Crystal, Symmetry, System, Method, Specific surface energy [J m-2]
Ta3Nb2Au, "P4/mmm, No. 123", "(110) surface, t_film = 9.4 Å", PBEsol, 2.38